Simulation summary

## Ti8Ni2CuAg (No. 139)
PBEsol results
DOS within ~0.4 eV of E_F: 0.751 states/eV per atom
shear modulus (VRH average): 58.76 GPa
VRH-averaged elastic modulus E: 154.9 GPa
highest Γ-point phonon frequency of the simulation cell: 317.0 cm⁻¹
ΔH_mix relative to Ti4NiCu (P4/mmm) and Ti4NiAg (P4/mmm): 12.08 meV per atom
isotropic Poisson ratio (VRH): 0.318

## TiSnTaS6 (No. 8), neutral native tin interstitial, 27 atoms per supercell
HISS results
DOS within ~0.4 eV of E_F: 0.299 states/eV per atom

## Ge2Sb4STe7 (No. 6), neutral native germanium interstitial, 28 atoms per supercell
r2SCAN+rVV10 results
largest host-atom relaxation distance: 0.458 Å

## Bi4TeSe5 (Cm)
r2SCAN+D3(BJ) results
reciprocal of the direction-averaged inverse hole effective mass: 0.333 m_e
shear modulus (VRH average): 17.07 GPa
VRH-averaged elastic modulus E: 43.34 GPa
ΔH_mix relative to Bi2Te3 (R3m) and Bi2Se3 (R3m): 0.012 meV per atom
isotropic Poisson ratio (VRH): 0.270

## Ti5Cr (No. 65), (100) surface, 4.5 Å thin film
r²SCAN results
workfunction: 3.78 eV

## Sn2Ge11Si3 (Pm), Al substituting for Ge (site 1 of 11), 9.09% Al
PBEsol results
calculated energy of the lowest unoccupied state relative to the highest occupied state: 0.000 eV

## BaLa3, (11-20) film, about 11 Å thick
r²SCAN results
calculated band gap: 0.00 eV

## VMo2 (C2/m)
LDA results
DOS within ~0.2 eV of E_F: 0.554 states/eV per atom

## HfZr2Se3Te3 (No. 8)
rev-vdW-DF2 results
formation energy: -1.11 eV atom⁻¹

## BaSn2O3 (No. 63)
AM05 results
calculated band gap: 0.63 eV

## NbW3S8 (No. 6), nanosheet, 2-layer-thick film
LDA results
calculated band gap: 0.00 eV

## CoNi3 (No. 166)
r²SCAN results
longitudinal sound velocity v_l (polycrystalline): 6.264 km s⁻¹
transverse elastic wave velocity in the polycrystal: 3.399 km s⁻¹
elastic Debye temperature θ_D: 514.8 K

## PdNb2Se2S4 (No. 12)
rVV10 results
formation energy: -0.86 eV atom⁻¹

## K2PtTe2 (No. 12), neutral platinum vacancy, 35-atom simulation cell, with respect to the elemental phases
LDA results
remark: doubtful: it includes the strain energy of another functional's geometry
defect formation energy: 1.92 eV

## PdAu3Cu2In3 (P-62m), neutral Cu vacancy, 27-atom cell
r2SCAN+SOC results
DOS within ~0.4 eV of E_F: 0.347 states/eV per atom

## PtGe2 (P-1)
r²SCAN results
cell parameter a: 6.166 Å
b-axis length: 6.250 Å
cell length c: 6.318 Å

## zirconium dioxide (No. 137), ruthenium atom occupying a zirconium lattice site, substituted fraction x = 1/16
r²SCAN results
total spin moment m_s of the cell: 2 μ_B
highest spin magnetic moment among all atomic sites: 1.259 μ_B

## BaCa2Au2 (No. 36), neutral gold vacancy (7-fold site), 30-atom simulation cell, with respect to the elemental phases
MACE-MPA-0 (machine-learned potential) results
defect formation energy: 1.68 eV

## FePt3Ni4 (No. 71)
r2SCAN+rVV10 results
remark: doubtful: it includes the strain energy of another functional's geometry
formation energy: -0.17 eV atom⁻¹

## Zr3PtNi2Zn3 (No. 189), (10-10) surface, 18.0 Å thin film
r2SCAN+rVV10 results
γ_surf: 2.45 J/m²

## Pd4AuZn5 (No. 123), (110) surface, 8.1 Å thin film
r²SCAN results
γ_surf: 1.40 J/m²

## CaH2O2 (No. 14), neutral oxygen vacancy (4-fold site), 40 atoms per supercell
LDA results
calculated largest E_g near the Fermi energy: 4.215 eV
calculated energy of the lowest unoccupied state relative to the highest occupied state: 4.215 eV

## CdHgOSe (No. 29), (100) surface, 13.4 Å thin film
HSE12s+SOC results
calculated minimum vertical band gap: 1.036 eV

## Mg4NiZn (No. 69), silver atom occupying a magnesium lattice site (site 2 of 2), substituted fraction x = 1/16
r²SCAN results
DOS within ~0.4 eV of E_F: 0.393 states/eV per atom